## a-In-Zn-O (cation ratio In:Zn = 2:1), O atom (bonded to 3 In; 3.14 Å from the defect) at interstitial H (charge +1; as a hydroxyl; nearest metals Zn at 2.3 Å, Zn at 2.4 Å, In at 2.7 Å, Zn at 2.9 Å and In at 2.9 Å)
r²SCAN results
remark: not checked against measurements; a learned potential made the glass; without the cell's charged background, about 0.2 eV higher per unit of positive charge; with the core hole its sign may differ
initial-state O 1s core-level binding energy shift relative to the O average in the defect-free film: -0.24 eV
initial-state O 1s core-level binding energy shift relative to the same atom in the defect-free structure: 0.16 eV

## amorphous mixed oxide of indium, gallium and zinc in the atomic proportions 2:3:1, O atom (bonded to 1 In, 1 Ga and 2 Zn; 3.05 Å from the defect) at interstitial H (charge -1; as H on metal; nearest metals Ga at 1.6 Å, In at 1.9 Å, Ga at 2.9 Å, In at 3.3 Å and Ga at 3.4 Å)
r²SCAN results
remark: not checked against measurements; a learned potential made the glass; usually not the lowest form at this charge; includes a lasting rearrangement of the glass; without the cell's charged background, about 0.2 eV higher per unit of positive charge; with the core hole its sign may differ
initial-state O 1s core-level binding energy shift relative to the O average in the defect-free film: 0.82 eV
initial-state O 1s core-level binding energy shift relative to the same atom in the defect-free structure: 0.30 eV